- SnPt2S2Se4 [C2/m], point defect Pt_Se^{0} (next to 3 Pt), 27-atom cell: rVV10 (remark: doubtful: the average over energy may be far from the value at the Fermi level itself, and can even change the other way) electronic DOS in a window of about ±0.4 eV centered on the Fermi energy 0.135 states/eV per atom
- SrCaPd2P2 [Pmm2]: DFT (r2SCAN) bulk elastic modulus 84 GPa
- La2NSeF [C2/m]: DFT (PBEsol) shear modulus (VRH average) 30.32 GPa, VRH Young's modulus 78.42 GPa, Hill-averaged Poisson ratio 0.293, polycrystalline P-wave velocity 4.142 km/s, vt (polycrystal) 2.241 km/s
- LaSbO4 [I41/a]: SevenNet-0 (machine-learned potential) shear modulus (VRH average) 31.27 GPa, VRH Young's modulus 85.85 GPa, elastic constant C11 181.5 GPa, elastic constant C12 108.7 GPa, elastic constant C13 75.60 GPa, elastic constant C33 146.5 GPa
- Cu4In3AlO8 [C2/m], neutral Cu vacancy (2-fold site), 32-atom cell: r²SCAN+D4 cell spin magnetic moment 1 μ_B, largest single-site spin moment (m_max) 0.150 μ_B
- In8N3As5 [I-4m2], point defect V_As^{0} (site 1 of 2), 32-atom cell: DFT (r2SCAN) electronic DOS in a window of about ±0.4 eV centered on the Fermi energy 0.150 states/eV per atom
- V2S3 [R-3c], (11-20) surface, 11.2 Å film: DFT (r2SCAN) (remark: doubtful: the cells may be in different spin or electronic states, so their differences needn't come from the stated change) electronic DOS in a window of about ±0.2 eV centered on the Fermi energy 0.439 states/eV per atom
- Ti6CSb2 [P-62m], point defect Cl_C, 1 in 6: hybrid DFT (HSE06) substitution energy E_sub 1.22 eV
- (100)-oriented Ag2GeSTe2 surface [Cmc21], 6.5 Å film: DFT (PBEsol) E_vac − E_VBM 5.13 eV
- RuNi2Al3 [P-3m1], neutral Al vacancy (next to 5 Ni and 3 Ru), 36-atom cell, from the pure elements: DFT (r2SCAN) formation energy 2.74 eV
- Y2Pt2Sn [P4/mbm]: MACE-MPA-0 (machine-learned potential) shear modulus (VRH average) 36.72 GPa, VRH Young's modulus 97.79 GPa, elastic constant C11 134.2 GPa, elastic constant C12 85.13 GPa, elastic constant C13 77.70 GPa, elastic constant C33 123.2 GPa
- Ni5Ga6 [Immm]: DFT (r2SCAN) electronic DOS in a window of about ±0.4 eV centered on the Fermi energy 0.402 states/eV per atom
- Hg2ZnSTe2 [Cm], As substituting for Te (site 2 of 4), 12.5% As: DFT (r2SCAN) length of lattice vector a 14.53 Å, unit-cell edge length b 4.312 Å, cell parameter along the c axis 12.39 Å, average nearest-neighbor distance at the 4-coordinate dopant site 2.531 Å, per-atom volume change ΔV/V0 -2.538 %
- Ac2CoSnO6 [C2/m]: DFT (r2SCAN) (remark: not the ground state) largest single-site spin moment (m_max) 2.629 μ_B
- Cs2SrSn2S4 [C2/m], point defect Al_Sn, 1 in 6: hybrid DFT (HSE06) (remark: doubtful: it includes the strain energy of another functional's geometry) substitution energy E_sub -0.46 eV
- In2Ga4P5As [P3m1], point defect Cd_Ga (site 2 of 4), 1 in 16: DFT (r2SCAN) (remark: doubtful) cell spin magnetic moment 0.333 μ_B, largest single-site spin moment (m_max) 0.037 μ_B
- MgZr2Rh [P4mm], (110) surface, 9.1 Å film: DFT (LDA) electron work function 4.07 eV
- layered LiNbO2, point defect In_Nb, 1 in 8: TM calculated largest eigenvalue gap in the neighborhood of the Fermi level 1.162 eV, calculated energy of the lowest unoccupied state relative to the highest occupied state 0.000 eV
- Zr4PtAg [P4/mmm]: EAM (force field) (remark: without LO-TO splitting) highest optical phonon frequency at Γ 187 cm⁻¹
- K2Mo3As3 [P-6m2], V substituting for Mo (site 2 of 2), 1 in 12: PET-OMat-S (machine-learned potential) substitution energy E_sub -0.03 eV
- Rb2CaZn2Se4 [C2/m]: hybrid DFT (HSE06) formation enthalpy -1.33 eV atom⁻¹
- PdAu3 [Pmm2]: HSE12s electronic DOS in a window of about ±0.4 eV centered on the Fermi energy 0.240 states/eV per atom
- Ge4SeTe3 [Cm]: DFT (r2SCAN) length of lattice vector a 7.728 Å, unit-cell edge length b 4.127 Å, cell parameter along the c axis 13.91 Å
- Ge2Sn4S4TeSe [Cm]: PET-MAD-S 1.6 (machine-learned potential) cell volume per atom 26.2 Å³ per atom